Calculations on RbKTl$_2$Cu$_4$Te$_4$ in C2/m, no. 12 with r2SCAN yield a min. optical phonon freq. at Γ (imag. as negative) of 31.56 cm⁻¹. With PBEsol, we obtain for CaZn$_2$As$_2$ in P$\bar{3}$m1, no. 164 (on the lattice of CaCd2As2) a min. optical phonon freq. at Γ (imag. as negative) of 56.41 cm⁻¹. With PBEsol, we obtain for Ga5P3Sb2 in R3m (+0.8% uniaxial strain along [11-20]) a min. optical phonon freq. at Γ (imag. as negative) of 35.68 cm⁻¹. With PBEsol, we obtain for Al4InP3Se3 in Pmm2 (on the lattice of Al4GaP3Se3) a min. optical phonon freq. at Γ (imag. as negative) of 42.50 cm⁻¹.